Si₄GeC₃ (space group P4̄3m, #215)
functional: r2SCAN
remark: doubtful: it includes the strain energy of another functional's geometry
formation energy per atom: 0.19 eV atom⁻¹